DFT results

We ran PBE0 on KNaMg2H2F4 (space group Immm) and found that its enthalpy of formation is -2.3 eV/atom.
When Li3N (space group P6/mmm) is calculated with r²SCAN, the enthalpy of formation is -0.4 eV/atom. In experiments on it, the formation enthalpy is -165 kJ/mol (298 K).
We ran r²SCAN on Ca2NaC6S2 (space group P2_1/m, no. 11) and found that its enthalpy of formation is -0.9 eV/atom.
We ran r²SCAN on KMn3N (space group P4/mmm) and found that its enthalpy of formation is 0.4 eV/atom.